First-principles data

Compound; Space group; Method; Remark; Mixing enthalpy with respect to Cmmm RuNi2Al3 and Cmmm RuPt2Al3 [meV per atom]
Ru2Ni3PtAl6; No. 8; SCAN; doubtful: it includes the strain energy of another functional's geometry; -3.734